Calculated properties

Crystal; Space group; System; Functional; Remark; Result
FeRh2Al8 (001) surface; Immm, No. 71; t_film = 5.3 Å; DFT (PBEsol); "not the ground state; doubtful"; spin polarization near the Fermi level 14.64 %
ZrAu2; -; (100) slab, thickness ≈ 7 Å; hybrid DFT (HSE06); -; density of states within about 0.2 eV of the Fermi energy 0.515 states/eV per atom
Hf2Co3Si4; P21/c, No. 14; neutral Co antisite on the Hf site (CoHf), 36-atom cell, chemical potentials of the pure elements; DFT (PBEsol); -; ΔE_f 2.81 eV
CdSnCl6; R-3, No. 148; -; optB86b-vdW; doubtful: it includes the strain energy of another functional's geometry; E_f -1.12 eV atom⁻¹
NbAu2 (001) surface; I4/mmm, No. 139; t_film = 18.1 Å; DFT (r2SCAN); -; vacuum work function 4.37 eV
Ga3Al3Sb2PAs3; Cm, No. 8; -; DFT (LDA); -; calculated band gap 0.85 eV
Na2H4AlO4Cl; P4/nmm, No. 129; neutral Na vacancy defect (VNa), calculated in a cell of 48 atoms; DFT (PBEsol); -; "mean outward relaxation of the nearest neighbours around the defect 0.184 Å; max. displacement of host atoms 0.205 Å"
YbCoIn5; P4/mmm, No. 123; neutral In vacancy defect (VIn) (12-fold site), calculated in a cell of 28 atoms; TM; doubtful; density of states within about 0.4 eV of the Fermi energy 0.569 states/eV per atom
Ti2Ge; P4/nmm, No. 129; neutral H interstitial defect (H_i), calculated in a cell of 24 atoms; optB86b-vdW; -; density of states within about 0.4 eV of the Fermi energy 0.866 states/eV per atom
CaCuAs (10-10) surface; P-62m, No. 189; t_film = 11.7 Å; r2SCAN+D4; -; ionization potential (IP) 2.35 eV
Rb2PdI6; Fm-3m; (111) surface, 6.4 Å film; LAK; doubtful: it includes the strain energy of another functional's geometry; surface energy σ 0.10 J m-2
Zr2TiNbN4; P4mm; C substituting for N (next to 4 Nb, 1 Ti and 1 Zr), 1 in 16; PBEsol+DMFT; -; "maximum long-time d-shell magnetic moment in the paramagnetic phase 0.166 μB; instantaneous d-shell moment (maximum over sites) 1.615 μB"
Ba2Sc2O5; C2/c, No. 15; N-for-O substitution (NO) (site 2 of 4), 1/20 substitution; hybrid DFT (HSE06); -; "calculated widest band gap in the vicinity of the Fermi level 2.322 eV; calculated highest occupied to lowest unoccupied eigenvalue gap 2.322 eV; total spin moment per cell 1 μB; maximum atom-resolved spin moment 0.733 μB"
Ca2Pt4GaSi3; P-4m2, No. 115; neutral Pt antisite on the Si site (PtSi) (5-fold site), calculated in a cell of 40 atoms; DFT (PBEsol); -; density of states within about 0.4 eV of the Fermi energy 0.487 states/eV per atom
Pd2Ge3; Pnma; (100) surface, 8.4 Å film; optPBE-vdW; doubtful; density of states within about 0.2 eV of the Fermi energy 0.652 states/eV per atom
IrCo; P-6m2; (11-20) surface, 4.0 Å film; HISS; doubtful; vacuum work function 4.20 eV